First-principles data

| formula | method | remark | energy of the broken-symmetry singlet relative to the triplet [kJ/mol] |
|---|---|---|---|
| gaseous MoHI3 | ωB97M-V//PBE0-D3(BJ) | - | 35.3 |
| gaseous IrF3 | ωB97M-V//PBE0-D3(BJ) | - | 34.5 |
| gaseous IrF | PBE0-D3(BJ) | spin-orbit coupling is treated only roughly | 28.7 |
| gaseous Mo(OEt)4 | r2SCAN-D4//PBE0-D3(BJ) | - | 28.6 |
| gaseous Ni(iPrCp)2 | PBE0-D3(BJ) | - | 39.0 |
| gaseous IrHF4 | r2SCAN-D4//PBE0-D3(BJ) | spin-orbit coupling is treated only roughly; a ground state's spin is unsure | 4.0 |
| gaseous TiF2 | PBE0-D3(BJ) | - | 40.2 |
| gaseous NiF2 | PBE0-D3(BJ) | - | 60.7 |